Simulation summary

At the B3LYP-D4/C-PCM with no outer waters level, aqueous [WOF4(H2O)] (distorted octahedral, singlet) shows a d(W–F) of 1.884 angstrom, a W–oxo bond length of 1.693 angstrom and a W–OH2 bond length of 2.295 angstrom.